Calculated properties

formula	space group	theory	shear modulus (VRH average) [GPa]	E_VRH [GPa]	C11 [GPa]	C12 [GPa]	C13 [GPa]	C33 [GPa]
ordered Ga₀.₇₅Al₀.₂₅As₀.₇₅Sb₀.₂₅	#160	DFT (LDA)	39.39	98.92	125.4	43.50	33.17	136.7